Sr$_3$Pd$_2$Pt$_7$ in R-3m / DFT (r2SCAN) / absorptive part of the interband relative permittivity at 3 eV: 9.2 / absorptive part of the interband relative permittivity at 5 eV: 4.8
Tl$_2$MgCr$_3$F$_{12}$ in R-3m / r²SCAN+U / site-projected magnetic moment of Cr: 2.67 Bohr magnetons
54R-ZnS in R3m / DFT (r2SCAN) / r2SCAN E$_g$ w/o SOC: 2.72 eV [experimental value: ZnS (phase not stated): band gap = 3.7 eV (298 K)]
Sr2TiRuO6 in P4/mmm, 99Ru Mössbauer spectrum / DFT (r2SCAN) / Ru Mössbauer isomer shift with respect to ruthenium metal: -0.27 mm/s / Ru quadrupole coupling constant: -0.28 mm/s / V$_{zz}$(Ru): -3.57 ×10²¹ V/m² / EFG asymmetry parameter η at the Ru site: 0.00
Sr$_4$MnF$_{10}$ in I4/m / r²SCAN+U / compression modulus: 81 GPa
TiNi$_5$Pt$_6$ in Cmmm / DFT (r2SCAN) / density of states at the Fermi level with spin-orbit coupling: 0.82 per eV per atom / E$_{coh}$ with spin-orbit coupling: 5.22 eV per atom
C$_{15}$H$_{13}$KN$_2$OS$_2$ in P-1 / r²SCAN + SOC / spin-orbit-induced spin splitting in the valence band: 0.00 meV / coefficient α of the SOC-induced valence-band spin splitting: 0.00 eV Å / conduction-band spin splitting: 0.00 meV / spin-splitting coefficient α for conduction electrons: 0.00 eV Å
Ca$_2$GaRhO$_5$ in Cmc2$_1$ / DFT (r2SCAN) / distance to the convex hull: 28 meV/atom / cohesive energy of the solid: 5.26 eV per atom / calculated density: 5.24 g/cm³
ThHfCo$_2$H$_6$ in R-3m / DFT (r2SCAN) / small-sphere absorption in water over the 400–700 nm range: 11 μm²/μm³ / small-sphere absorption in water over the 700–1350 nm range: 5.6 μm²/μm³
YMgNi$_2$ in Amm2 / DFT (r2SCAN) / Y 4d projected DOS at the Fermi level (states/eV per Y atom): 0.47 / Ni 3d projected DOS at the Fermi level (states/eV per Ni atom): 0.54
YAgO2 in Pnma / DFT (r2SCAN) / minimum silver–oxygen bond distance d$_{min}$: 2.09 Å / minimum yttrium–oxygen bond distance d$_{min}$: 2.27 Å
CoCrWO$_6$ in P4$_2$nm / r²SCAN+U / distance to the convex hull: 50 meV/atom / calculated density: 7.18 g/cm³
C$_{10}$H$_8$Cl$_2$Fe in C2/c / r²SCAN+rVV10 / band gap pressure coefficient: 16.7 meV/GPa / calculated band gap volume deformation potential: -0.23 eV / calculated dE_g^dir/d ln V: -0.27 eV / K: 13.9 GPa
RuAsO$_4$ in I4$_1$md / DFT (r2SCAN) / average Bader charge of Ru: 1.70 e / average Bader charge of As: 2.66 e / average Bader charge of O: -1.09 e
PrPt4In in F-43m / DFT (r2SCAN) / Fermi-level density of states: 0.53 per eV per atom
SrCaAuSb in F-43m / r²SCAN+rVV10 / enthalpy of formation: -1.02 eV per atom